Relaxed structures from a DFT study of S substituting for Si at the coincidence interface of Si-terminated NiSi2(111) with O-terminated α-quartz SiO2(0001)

They can include metastable forms and reference structures, such as a clean host or a free molecule. Learned potentials proposed many of the starting structures, and made any amorphous part.

A slab (Ni37O48Si94), relaxed in r2SCAN with the first 33 atoms held:
179
Lattice="9.52 3.2978 0 -7.616 6.5957 0 0 0 39.83" pbc="T T F"
Si -4.753 6.442 14.971
Si -0.022 7.899 14.964
Si -1.244 3.285 15.147
Si 3.394 4.51 15.31
O 3.27 1.289 15.575
O 0.032 6.485 15.743
O -1.68 4.636 15.944
O 0.027 9.118 16.041
O -0.311 2.35 16.1
O 2.839 5.8 16.13
O -5.038 5.407 16.185
O 3.867 3.497 16.533
Si -0.934 5.776 16.896
Si 3.783 1.877 17.036
Si 0.15 2.378 17.685
Si 2.154 5.787 17.652
Si 0.15 8.963 17.681
Si -5.512 5.615 17.757
Si 5.957 5.669 17.897
Ni -1.815 7.686 18.267
Ni 2.075 1.288 18.502
Ni 4.016 4.518 18.508
Ni 0.282 4.607 18.478
Ni 7.779 4.514 18.612
Ni 2.062 7.893 18.561
Ni -3.65 4.499 18.675
Si 0.188 0.184 19.118
Si 5.871 3.309 19.104
Si 3.953 6.721 19.136
Si 2.116 3.443 19.202
Si -1.652 3.479 19.181
Si -3.659 6.703 19.183
Si 0.157 6.785 19.164
O 6.503 5.006 6.498
O -1.653 6.474 6.518
O 3.001 8.056 6.521
O 1.881 3.21 6.592
O 7.272 3.972 7.473
O 2.554 2.161 7.619
O 3.39 6.952 7.631
O -1.047 5.503 7.655
Si 6.283 5.104 8.096
Si -2.118 6.662 8.056
Si 2.558 8.284 8.06
Si 1.562 3.325 8.173
O -3.591 6.282 8.528
O 1.032 8.222 8.509
O 0.141 2.895 8.768
O 4.916 4.625 8.767
O -2.545 2.994 8.949
O -6.206 6.037 9.008
O -1.566 7.866 8.975
O 2.235 4.484 9.076
Si -4.747 6.308 9.649
Si -0.121 8.196 9.631
Si -1.129 3.178 9.725
Si 3.677 4.713 9.793
O -0.964 4.668 10.325
O 2.784 1.16 10.357
O 7.369 3.021 10.396
O 3.722 6.164 10.495
O -4.413 5.138 10.726
O 0.253 7.022 10.683
O -1.154 2.118 10.945
O 3.825 3.553 10.915
Si -0.328 5.699 11.4
Si 3.159 2.21 11.523
Si 4.385 7.224 11.52
Si 7.899 4.006 11.571
O 0.898 5.052 12.243
O 1.784 2.583 12.303
O 9.193 3.363 12.272
O -1.567 6.122 12.336
O 3.175 7.833 12.376
O 4.255 1.543 12.488
O 5.455 6.511 12.498
O 6.705 4.224 12.653
Si 1.13 3.761 13.206
Si 2.356 8.92 13.215
Si -2.458 7.065 13.275
Si 5.921 5.348 13.522
O -0.339 3.455 13.808
O 1.263 8.057 14.028
O -3.473 6.053 14.056
O -6.124 6.485 14.111
O -1.445 7.941 14.192
O 4.628 4.771 14.311
O 2.152 3.993 14.433
O -2.619 2.598 14.68
Si -1.745 7.788 20.621
Si 0.226 4.539 20.741
Si 3.999 4.478 20.739
Si 2.102 1.247 20.752
Si 7.81 4.533 20.817
Si 2.097 7.835 20.788
Si -3.567 4.548 20.857
Ni 5.899 3.388 21.529
Ni 4.017 6.694 21.532
Ni 0.196 0.145 21.581
Ni -1.664 3.428 21.61
Ni 2.106 3.435 21.616
Ni -3.62 6.739 21.593
Ni 0.177 6.744 21.558
Si 0.219 2.325 22.333
Si 3.999 2.321 22.308
Si -5.524 5.617 22.29
Si -1.7 5.643 22.301
Si 2.088 5.64 22.288
Si 5.925 5.608 22.283
Si 0.192 8.931 22.285
Si 0.185 0.133 23.894
Si -1.682 3.432 23.907
Si 2.107 3.425 23.906
Si 5.884 3.426 23.85
Si -3.614 6.709 23.884
Si 0.2 6.744 23.867
Si 4.006 6.721 23.864
Ni 3.997 2.296 24.64
Ni -5.525 5.607 24.632
Ni -1.685 5.637 24.627
Ni 2.1 5.649 24.632
Ni 5.911 5.634 24.623
Ni 0.166 8.946 24.613
Ni 0.216 2.318 24.675
Si 4.003 4.52 25.346
Si -3.604 4.539 25.394
Si 0.225 4.535 25.416
Si 7.795 4.549 25.422
Si -1.708 7.823 25.42
Si 2.075 7.843 25.404
Si 2.099 1.18 25.456
Si 3.977 2.227 26.973
Si 0.204 2.311 27.008
Si -1.64 5.642 26.961
Si 2.212 5.704 27.05
Si 5.797 5.699 27.047
Si 0.14 8.973 26.955
Si -5.527 5.498 27.065
Ni 4.003 4.364 27.578
Ni 0.249 4.521 27.693
Ni -3.493 4.624 27.657
Ni 7.783 4.569 27.708
Ni -1.708 7.812 27.729
Ni 1.963 7.921 27.665
Ni 2.073 1.158 27.767
Si 2.114 3.394 28.512
Si 5.902 3.424 28.505
Si -1.699 3.454 28.5
Si 0.202 6.709 28.519
Ni 4.003 6.711 28.471
Si 0.149 0.139 28.58
Si -3.607 6.725 28.593
Si 3.997 4.682 29.806
Si -3.763 4.455 29.98
Si 2.212 7.777 29.976
Si 0.157 4.491 30.054
Si 7.819 4.511 30.073
Si -1.686 7.806 30.102
Si 2.122 1.22 30.153
Ni -1.788 3.414 30.745
Ni 5.914 3.429 30.751
Ni 2.073 3.466 30.763
Ni 0.267 6.667 30.764
Ni 0.201 0.124 30.871
Ni -3.588 6.69 30.892
Ni 3.971 6.7 30.936
Si 0.173 2.349 31.738
Si -5.523 5.587 31.659
Si 0.206 8.89 31.7
Si -1.687 5.599 31.773
Si 3.99 2.194 31.921
Ni 4.006 4.506 32.036
Si 5.982 5.686 32.091
Si 2.018 5.676 32.246
Si 2.096 3.315 33.141
Si 5.903 3.315 33.125
Si -1.582 3.442 33.135
Si 0.05 6.809 33.133
Si 4.014 6.853 33.237

A slab (Ni37O48SSi93), relaxed in r2SCAN with the first 33 atoms held:
179
Lattice="9.52 3.2978 0 -7.616 6.5957 0 0 0 39.83" pbc="T T F"
Si -4.753 6.442 14.971
Si -0.022 7.899 14.964
Si -1.244 3.285 15.147
Si 3.394 4.51 15.31
O 3.27 1.289 15.575
O 0.032 6.485 15.743
O -1.68 4.636 15.944
O 0.027 9.118 16.041
O -0.311 2.35 16.1
O 2.839 5.8 16.13
O -5.038 5.407 16.185
O 3.867 3.497 16.533
Si -0.934 5.776 16.896
Si 3.783 1.877 17.036
Si 0.15 2.378 17.685
Si 2.154 5.787 17.652
Si 0.15 8.963 17.681
Si -5.512 5.615 17.757
Si 5.957 5.669 17.897
Ni -1.815 7.686 18.267
Ni 2.075 1.288 18.502
Ni 4.016 4.518 18.508
Ni 0.282 4.607 18.478
Ni 7.779 4.514 18.612
Ni 2.062 7.893 18.561
Ni -3.65 4.499 18.675
Si 0.188 0.184 19.118
Si 5.871 3.309 19.104
Si 3.953 6.721 19.136
Si 2.116 3.443 19.202
Si -1.652 3.479 19.181
Si -3.659 6.703 19.183
Si 0.157 6.785 19.164
O 6.507 5.011 6.502
O -1.658 6.465 6.522
O 3.004 8.065 6.525
O 1.879 3.199 6.599
O 7.274 3.973 7.475
O 2.554 2.153 7.627
O 3.385 6.954 7.631
O -1.05 5.497 7.661
Si 6.285 5.103 8.101
Si -2.122 6.655 8.06
Si 2.556 8.286 8.063
Si 1.561 3.317 8.18
O -3.595 6.275 8.535
O 1.028 8.227 8.506
O 0.142 2.887 8.778
O 4.916 4.625 8.768
O -2.544 2.991 8.959
O -6.208 6.032 9.02
O -1.57 7.862 8.977
O 2.235 4.479 9.08
Si -0.124 8.195 9.629
Si -1.128 3.172 9.735
Si -4.748 6.304 9.658
Si 3.678 4.711 9.794
O -0.96 4.662 10.334
O 2.787 1.158 10.363
O 7.362 3.02 10.396
O 3.72 6.163 10.497
O -4.413 5.136 10.736
O 0.257 7.021 10.678
O 3.83 3.551 10.917
O -1.155 2.111 10.955
Si -0.329 5.703 11.402
Si 3.157 2.213 11.526
Si 4.392 7.214 11.526
Si 7.905 3.995 11.574
O 1.778 2.592 12.296
O 9.207 3.341 12.252
O 0.895 5.064 12.254
O -1.573 6.133 12.328
O 3.193 7.812 12.403
O 4.245 1.55 12.502
O 5.473 6.49 12.484
O 6.722 4.206 12.67
Si 1.129 3.766 13.208
Si 2.363 8.912 13.216
Si -2.462 7.068 13.277
Si 5.928 5.336 13.523
O -0.341 3.456 13.807
O 1.261 8.059 14.027
O -3.473 6.051 14.056
O -6.125 6.488 14.112
O -1.446 7.94 14.194
O 4.628 4.768 14.308
O 2.151 3.991 14.434
O -2.619 2.596 14.683
Si -1.746 7.783 20.621
Si 0.228 4.536 20.74
Si 4.001 4.471 20.738
Si 2.106 1.239 20.752
Si 7.818 4.528 20.818
Si 2.096 7.832 20.789
Si -3.569 4.539 20.857
Ni 5.905 3.383 21.52
Ni 4.012 6.686 21.53
Ni 0.204 0.139 21.592
Ni -1.664 3.424 21.603
Ni 2.107 3.428 21.611
Ni -3.618 6.726 21.599
Ni 0.176 6.741 21.559
Si 0.218 2.323 22.334
Si 4.005 2.314 22.297
Si -5.52 5.604 22.302
Si -1.695 5.633 22.31
Si 2.085 5.632 22.289
Si 5.926 5.604 22.278
Si 0.195 8.927 22.287
Si 5.893 3.418 23.839
Si 0.198 0.13 23.904
Si -1.681 3.429 23.9
Si 2.113 3.411 23.901
Si -3.604 6.687 23.89
Si 0.206 6.741 23.867
Si 4.001 6.705 23.863
Ni 4.013 2.281 24.621
Ni -1.67 5.626 24.643
Ni 2.093 5.631 24.634
Ni 5.91 5.625 24.608
Ni 0.177 8.949 24.619
Ni 0.212 2.328 24.678
Ni -5.516 5.583 24.655
Si 4.004 4.506 25.335
Si 2.103 1.178 25.416
Si -3.584 4.52 25.413
Si 7.793 4.553 25.417
Si -1.695 7.814 25.414
Si 2.073 7.823 25.407
Si 0.232 4.531 25.462
Si 3.991 2.21 26.943
Si 0.2 2.317 27
Si -1.614 5.632 26.976
Si 5.797 5.685 27.023
Si 0.152 8.971 26.951
Si -5.519 5.446 27.075
Si 2.198 5.665 27.053
Ni 4.001 4.335 27.568
Ni 2.075 1.148 27.707
Ni -3.445 4.587 27.693
Ni 7.783 4.579 27.711
Ni -1.684 7.81 27.731
Ni 1.938 7.869 27.68
Ni 0.253 4.508 27.788
Si 5.906 3.424 28.443
Ni 3.994 6.678 28.376
Si 0.159 0.115 28.472
Si 2.129 3.36 28.487
Si -3.6 6.726 28.496
Si -1.667 3.428 28.571
Si 0.185 6.701 28.581
Si 3.969 4.627 29.813
Si -3.701 4.475 29.976
Si 2.178 7.728 29.992
Si 2.101 1.189 30.069
Si 7.844 4.461 30.056
Si -1.705 7.844 30.101
Si 0.175 4.517 30.179
Ni 5.865 3.472 30.685
Ni -7.403 6.64 30.729
Ni 2.124 3.431 30.758
Ni -3.622 6.707 30.768
Ni -1.691 3.336 30.92
Ni 0.171 6.723 30.89
Ni 3.98 6.666 30.855
Si 3.981 2.279 31.511
Si 5.901 5.655 31.521
Si 0.311 2.228 31.58
Si -5.516 5.571 31.612
Si -1.763 5.638 31.593
Si 2.064 5.605 31.575
Si 0.164 8.953 31.637
Ni 4.077 4.495 32.183
Si 6.259 3.567 33.152
Si -2.733 4.16 33.157
Si 4.379 6.944 33.197
Si -1.735 2.144 33.303
S 0.348 2.014 33.745
